Simulation summary

With PET-OMat-S (machine-learned potential), we obtain for Fe5MnCoNi5 (space group Cm) a ΔH_f of 0.0 eV/atom. With rSCAN, we obtain for the (11-20) surface of Pb3Sn2Se2Te3 (space group R3m) (8.8 Å film) an ionization potential of 4.7 eV. With WC, we obtain for Cu2InAlS4(100) surface (space group I-42m) (5.4 Å slab) (remark: doubtful: it includes the strain energy of another functional's geometry) a γ_surf of 0.8 J/m². With PBEsol, we obtain for Cd2Hg2ZnS5 (space group Cm) a conduction-band effective mass of 0.06 m_0. With TM, we obtain for a neutral gold monovacancy (10-fold site) in Au4Ag7 (space group P-6m2) (calculated in a cell of 33 atoms) a D(E) averaged from about 0.4 eV below to about 0.4 eV above E_F of 0.286 states/eV per atom. Calculations on Sr2MnSi2O7 (space group P-42_1m) with HSE12s yield a calculated widest DOS gap near the Fermi level E_F of 4.484 eV, a calculated energy of the lowest unoccupied state relative to the highest occupied state of 4.484 eV and a maximum spin magnetic moment on a single atom of 4.314 μB. Calculations on a neutral H interstitial in Fe4Pt3Pd (space group P4/mmm) (32-atom cell, from the pure elements) with r2SCAN yield a formation energy E_f of 0.3 eV. With r2SCAN, we obtain for Zr2N2Te (space group P-3m1) a unit-cell parameter a of 3.697 Å and a c-axis length of 7.091 Å. Calculations on MgGa2SnAs4 (space group I-42m) with PBEsol yield a hole conductivity effective mass (directional harmonic mean) of 0.073 m_0, a VRH shear modulus G of 28.86 GPa, an E_Hill of 74.63 GPa, an elastic tensor component C11 of 84.23 GPa, an elastic tensor component C12 of 47.28 GPa and an elastic tensor component C13 of 46.96 GPa. With PBEsol, we obtain for a neutral carbon monovacancy in Y8CN3 (space group R-3m) (relative to the pure elements, supercell of 48 atoms) a formation energy E_f of 1.9 eV. With rMGGAC, we obtain for PdAl2(110) surface (space group Fm-3m) (6.2 Å slab) an E_vac − E_F of 4.5 eV. Calculations on Sb substituting for Sn (7-fold site) in Co3Sn7 (space group Im-3m) (1 in 28) with r2SCAN+SOC yield a D(E) averaged from about 0.4 eV below to about 0.4 eV above E_F of 0.450 states/eV per atom. With HSE06, we obtain for a neutral tantalum monovacancy (5-fold site) in Sc2Ta3C4 (space group C2/m) (calculated in a cell of 27 atoms) a D(E) averaged from about 0.4 eV below to about 0.4 eV above E_F of 0.238 states/eV per atom. Calculations on Hf2Rh2In(100) surface (space group P4/mbm) (11.3 Å slab) with PET-MAD-S 1.6 (machine-learned potential) yield a γ_surf of 1.9 J/m². With r2SCAN, we obtain for PtNiAl3(11-20) surface (space group P3m1) (6.2 Å slab) a nearest-neighbor distance averaged over all atoms of 2.446 Å, an extent of the slab's atomic coordinates along the surface normal of 4.192 Å and a shortest nearest-neighbor distance of 2.375 Å. With PBEsol, we obtain for Ta3Nb3Ga2N2 (space group Cm) a polycrystalline P-wave velocity of 5.655 km s⁻¹, a shear sound speed (polycrystalline) of 3.003 km s⁻¹ and a Debye characteristic temperature from elastic data of 413.0 K. With optPBE-vdW, we obtain for a substitutional gold impurity at the magnesium site in Mg2Y3Al (space group P-3m1) (sublattice concentration 1/12) (remark: doubtful: it includes the strain energy of another functional's geometry) a ΔE_sub of -1.5 eV. With r2SCAN, we obtain for Nb4Pd7Pt5 (space group Cm) a V/N of 15 Å³ per atom. Calculations on SiC(010) surface (space group Amm2) (12.6 Å slab) with r2SCAN yield an E_vac − E_F of 4.3 eV. Experimentally, SiC (phase not stated) has a work function of 3.5 eV (apparent (Richardson) work function, thermionic emission). Calculations on NiGe(10-10) surface (space group P6/mmm) (10.0 Å slab) with LDA yield a D(E) averaged from about 0.2 eV below to about 0.2 eV above E_F of 0.684 states/eV per atom. With HSE06, we obtain for Zr2Nb(001) surface (space group P4/nmm) (11.3 Å slab) a D(E) averaged from about 0.2 eV below to about 0.2 eV above E_F of 1.081 states/eV per atom. With r2SCAN, we obtain for SrRh2Al2(100) surface (space group P4/nmm) (6.5 Å slab) a calculated VBM–CBM gap of 0.0 eV. Calculations on CrCoPt2 (space group P4/mmm) with PBEsol (remark: doubtful) yield a shear sound speed (polycrystalline) of 3.030 km s⁻¹ and a Debye characteristic temperature from elastic data of 423.6 K. With TASK, we obtain for MgAsP (space group Pna2_1) a conduction-band effective mass of 0.52 m_0. With LDA, we obtain for the (100) surface of ZnAl (space group P4/nmm) (9.8 Å film) (remark: doubtful: it includes the strain energy of another functional's geometry) a γ_surf of 1.0 J/m². With LDA, we obtain for Tl substituting for Ge in GeSb2Te4 (space group R3m) (1 in 4) (remark: doubtful: it includes the strain energy of another functional's geometry) a ΔE_sub of 0.1 eV. With PET-MAD-S 1.6 (machine-learned potential), we obtain for ZnCdSn6Te8 (space group I4/mmm) a V/N of 31 Å³ per atom. With HISS, we obtain for a (10-10) film of YNb2B6 (about 14 Å thick ({11-20} on the underlying hexagonal axes), with Ta for the outermost Nb) a D(E) averaged from about 0.2 eV below to about 0.2 eV above E_F of 0.137 states/eV per atom. Calculations on FeAl5(001) surface (space group Pmma) (6.9 Å slab) with MACE-MPA-0 (machine-learned potential) yield a γ_surf of 1.1 J/m². With HSE06, we obtain for MgCd3S3Se(11-20) surface (space group P3m1) (10.4 Å slab) a γ_surf of 0.4 J/m². Calculations on Zr2Mo3Ir (space group P63/mmc) with r2SCAN yield a density of 10.31 g/cc, a nearest-neighbor distance averaged over all atoms of 2.748 Å, a unit-cell parameter a of 5.215 Å, a c-axis length of 9.058 Å and an average distance from Mo to its 6 nearest neighbors of 2.651 Å. With HISS, we obtain for Ba2CrO3F (space group P4/nmm) a maximum spin magnetic moment on a single atom of 2.520 μB.